Calculated properties

the sublimation Al2(C12H26N2O2)2(Me)2(s) → Al2(C12H26N2O2)2(Me)2(g) (C12H26N2O2 has SMILES CN(C)CCN(CC(C)(C)[O-])CC(C)(C)[O-]) (molecular crystal, space group P21/c, Z = 2 in the primitive cell) was studied in r2SCAN-D4//rev-vdW-DF2 (remark: the same calculation in rev-vdW-DF2 missed its lab check on differences between like compounds), where its electronic sublimation energy (no vibrational corrections) equals 159.7 kJ/mol, its estimated sublimation enthalpy ΔH_sub at 298 K (static ΔE_sub − 2RT) equals 154.7 kJ/mol and its D4 dispersion contribution to the static sublimation energy equals 107.1 kJ/mol.
Within PBE0-D4//rev-vdW-DF2, solid Cd(Me)2 (molecular crystal, space group P21/c, Z = 4 in the primitive cell) (remark: the same calculation in rev-vdW-DF2 missed its lab check on differences between like compounds) is found to have an electronic sublimation energy (no vibrational corrections) of 53.4 kJ/mol, a solid-to-gas enthalpy change at 298 K of 48.5 kJ/mol and a D4 dispersion contribution to the static sublimation energy of 46.8 kJ/mol.